Calculated properties

According to r²SCAN, cesium magnesium hydride (CsMgH3) [P63/mmc] (species: H2, start: crystal) has an energy required to liberate one H2 molecule of 0.80 eV per molecule and a first-step weight loss due to H2 release of 0.31 %.